Compound	Symmetry	Case	Functional	Remark	Result
La2W2O9	P-1	Ba substituting for W (5-fold site), 1 in 4	LDA	doubtful: it includes the strain energy of another functional's geometry	substitution energy E_sub 9.2 eV
hexagonal NaFeH3	P63/mmc, #194	(11-20) surface, thickness t = 10.0 Å	HSE06	doubtful: it includes the strain energy of another functional's geometry	γ_surf -0.3 J m⁻²
trigonal BaYPt2P2	P-3m1, #164	(11-20) surface, thickness t = 10.3 Å	PBEsol	-	work function 3.6 eV
monoclinic TiSi2	C2/c, #15	Mo dopant on a Si site (12-fold site), 1-in-20 replacement	SCAN+rVV10	-	electronic DOS in a window of about ±0.4 eV centered on the Fermi energy 0.357 states/eV per atom
rhombohedral Ti7Co6	R-3m, #166	-	SevenNet-0 (machine-learned potential)	-	elastic constant C44 16.87 GPa; Poisson's ratio νH in the Hill approximation 0.405; polycrystalline longitudinal elastic wave velocity vl 5.611 km/s; S-wave velocity of the polycrystalline material 2.242 km/s; Debye temperature derived from elastic moduli 317.5 K
Ti2MnRh2CuGa2	P-4m2	neutral Mn-on-Rh antisite (8-fold site), 32-atom cell, from the pure elements	PBEsol	-	formation energy 1.1 eV
tetragonal Ti2WRu	P4/mmm, #123	(110) surface, thickness t = 10.9 Å	MS0	-	electronic DOS in a window of about ±0.2 eV centered on the Fermi energy 1.099 states/eV per atom
hexagonal HfGe2	P6222, #180	(0001) surface, thickness t = 16.3 Å	r2SCAN	-	work function 3.8 eV
trigonal Cs2TcF6	P-3m1, #164	neutral F interstitial, calculated in a cell of 27 atoms	LDA	-	electronic DOS in a window of about ±0.4 eV centered on the Fermi energy 0.797 states/eV per atom
Sc2Au3Ag	-	(110) slab, thickness ≈ 12 Å	HSE06	-	work function 4.2 eV
tetragonal Ag2HgBr4	I-4, #82	-	HSE06	-	enthalpy of formation -0.6 eV/atom
monoclinic Pd5CuAl6	P2/m, #10	neutral Pd antisite on the Al site (8-fold site), calculated in a cell of 24 atoms	HSE06	-	electronic DOS in a window of about ±0.4 eV centered on the Fermi energy 0.241 states/eV per atom
Hf3TaNi2	Fmm2	(110) surface, 8.8 Å film	r2SCAN	-	electronic DOS in a window of about ±0.2 eV centered on the Fermi energy 0.996 states/eV per atom
tetragonal MgNiSi	I4/mmm, #139	neutral vacant Si site, relative to the pure elements, supercell of 30 atoms	PBEsol	-	formation energy 1.8 eV
rhombohedral In5AlAs6	R3, #146	neutral vacant As site (site 3 of 4), calculated in a cell of 48 atoms	HSE06	-	calculated widest DOS gap near the Fermi level EF 1.228 eV; calculated E_LUMO − E_HOMO 0.000 eV
cubic LiCaCoH6	F-43m, #216	-	PBEsol	without LO-TO splitting	highest-frequency Γ mode without LO–TO splitting 1896 cm⁻¹